First-principles data

HSE06 on r²SCAN geometries predicts that an In atom (bonded to 6 O; 3.37 Å from the defect) at an O vacancy holding one H (charge -1; as H on metal; the missing O was bonded to 3 In; nearest metals In at 1.4 Å, In at 2.2 Å, In at 2.6 Å, In at 3.6 Å and Ga at 3.8 Å) in amorphous phase of In-Ga-Zn-O with 4:1:1 cation stoichiometry (remark: such values missed their lab check, which had only other elements; a learned potential made the glass; metals trap two of the electrons, and in HSE06 such forms are almost never as stable as charge +1; includes a lasting rearrangement of the glass) has a ¹¹⁵In quadrupolar coupling constant C_Q of -168 MHz.